When Pd_Nb in lithium niobite in P63/mmc (1 in 8) is calculated with vdW-DF-cx, the cell spin magnetic moment is 0.988 μB and the maximum site-projected spin moment is 0.172 μB.
We ran HSE06 on the (100) facet of Al2TeSe4 in I4/m (11.2 Å film) and found that its avg. NN distance rNN is 2.430 angstrom, its film thickness t from the outermost nuclear positions is 10.36 angstrom and its closest atom–atom distance is 2.337 angstrom.
We ran MACE-MPA-0+D3(BJ) (machine-learned potential) on the (001) facet of Ba2Ag2S2Se in C2/m (11.9 Å film) and found that its γ_surf is 0.47 J/m^2.
When neutral Zn_Ir in YIrZn in Cmcm (36-atom cell) is calculated with PBEsol, the mean density of states in a window of roughly ±0.4 eV centred on EF is 0.492 states/eV per atom.